fluorinated m-HfO2(-111) with 18.3 F/nm², top Hf atom (originally bonded to 6 F; already out on the surface, 6.3 Å from its lattice site), rebuilt surface, 1.31 nm² simulation cell | r2SCAN+rVV10 (remark: the surface has many rebuilt forms, and lower ones may exist; the surface is metastable, as it has a lower form) | atomic charge of Hf from Bader analysis: 2.85 e
HfOF2 in amorphous form, top Hf atom (originally bonded to 6 F) carrying 2 acac (the surface has 2 F fewer), 1.39 nm² surface cell | r2SCAN+rVV10 (remark: a state may be metastable; one site of one small amorphous model) | atomic charge of Hf from Bader analysis: 2.87 e | total net charge on the ligands (Bader): -1.21 e | displacement of the Hf atom toward the vacuum: 0.18 Å | d_min(Hf–surface): 2.05 Å | no. of Hf-surface bonds left: 4
chlorinated monoclinic HfO2(-111), with 9.2 Cl per nm², top Hf atom (originally bonded to 4 O and 3 Cl) carrying 1 CNCH3, 1.31 nm² cell | r2SCAN+rVV10 (remark: includes the strain of a crowded layer) | atomic charge of Hf from Bader analysis: 2.53 e | total net charge on the ligands (Bader): 0.08 e | displacement of the Hf atom toward the vacuum: 2.83 Å | d_min(Hf–surface): 2.07 Å | no. of Hf-surface bonds left: 3